Simulation summary

LaY [R3m, No. 160], -0.5% biaxial strain in the (0001) plane | AM05 | density of states within about 0.2 eV of the Fermi energy: 1.548 states/eV per atom
CaF2-type CoSi2, -0.5% uniaxial strain along [111] | DFT (LDA) | computed Eg: 0.00 eV
In4AlGaAs2Sb4 [Cm], +1% biaxial strain in the (010) plane | DFT-PBEsol | atomic volume: 30.8 Å^3/atom
NbTi3Si2Ge2 [Pmmm, No. 47] | DFT (LDA) | computed Eg: 0.00 eV
HfTi2V2N5 [R3m] | GFN1-xTB (tight binding) (remark: doubtful: it relaxed to a cell whose proportions differ from the given one's by over 8%) | atomic volume: 8.7 Å^3/atom
BaSrZr2O6 [Fm-3m, No. 225] | PW91 | atomic volume: 14.8 Å^3/atom
In3P2As [Imm2] | DFT-PBEsol | speed of sound (shear waves, polycrystal): 2.447 km s⁻¹ | θD from the mean sound velocity: 273.3 K
WVSi2 [Pmm2, No. 25], +1.2% biaxial strain in the (010) plane | PBEsol+SOC | computed Eg: 0.00 eV
Al3As2Sb [Imm2, No. 44], +0.8% uniaxial strain along [100] | PET-MAD-S 1.6+D3(BJ) (machine-learned potential) | frequency of the lowest Γ-point optical mode (negative values denote imaginary frequencies): 77.21 1/cm
Ta2PtNiSi4 [Pm, No. 6] | DFT-PBEsol | mass density: 10.40 g cm⁻³ | average distance from each atom to its closest neighbor: 2.378 angstrom | cell parameter a: 5.586 angstrom | lattice parameter b: 3.554 angstrom | lattice constant c: 5.991 angstrom | β (conventional cell): 102.4 °
AlTa [P3m1, No. 156], on the lattice of AlW | DFT-r2SCAN | density of states within about 0.2 eV of the Fermi energy: 0.639 states/eV per atom
La4PdNiO8 [C2/m, No. 12] | DFT-r2SCAN (remark: not the ground state) | magnetic moment per atom: 0.14 μB/atom
cubic BaTiO3 [Pm-3m, No. 221], +1.5% uniaxial strain along [110], other dimensions held | DFT-PBEsol | computed min. direct gap: 1.808 eV; vs experiment: unstrained BaTiO3 (Pm-3m): band gap 3.41 eV (thermal gap from high-temperature equilibrium conductivity (above 600 C), conductivity minimum vs PO2)
Mn6IrNiN2 [P4/mmm, No. 123] | DFT-PBE (remark: without LO-TO splitting) | highest-frequency Γ mode without LO–TO splitting: 724 1/cm
Ba4TiSnO8 [C2/m, No. 12] | DFT-PBEsol | computed min. direct gap: 2.976 eV
Ga4SbAs2P [P-42m, No. 111] | GFN1-xTB (tight binding) | atomic volume: 24.8 Å^3/atom